With r²SCAN+U, we obtain for NaCeCl4 (P-1) a mean Bader atomic volume of sodium of 9.9 Å^3, a mean Bader atomic volume of cerium of 19.9 Å^3 and a mean Bader atomic volume of chlorine of 33.3 Å^3.

With r²SCAN+U shifted to the HSE06 gap, we obtain for Cs₂KV₂F₇ (#139) a refractive index for 589 nm light polarised normal to the c axis of 1.57 and a c-axis refractive index at 589 nm of 1.58.

With DFT (r2SCAN), we obtain for WMnNi₆ (#123) a ρλ product along the least favorable axis of 84.4 ×10⁻¹⁶ Ω m².

With DFT (r2SCAN), we obtain for Nb3CoAl3Si2 (P-62m) a Vzz(Nb) of 1.23 ×10²¹ V/m², an EFG asymmetry (Nb) of 0.56, an abs(CQ) for Nb of 9.54 MHz, a position of the highest-frequency peak in the niobium NQR spectrum of 1.55 MHz, a Vzz(Co) of -2.82 ×10²¹ V/m² and an EFG asymmetry (Co) of 0.00.